Calculated properties

Formula & Symmetry & Case & Theory & Remark & Isotropic ¹⁷⁷Hf hyperfine coupling a [MHz] & Axial ¹⁷⁷Hf hyperfine coupling b (A∥ = a + 2b) [MHz] \\
\hline
polar orthorhombic hafnium dioxide & Pca21 & Zr dopant on a Hf site, charge -1, spin 1/2, about C1 symmetry, nucleus: Hf with 7 O at 2.04 to 2.27 Å, 3.52 Å from the atom with the most spin & r²SCAN on HSE06 geometries & hardly checked against measurements for such a metal; the electron may be partly the host's own; the isotropic part lacks core polarization & 14.0 & 0.39 \\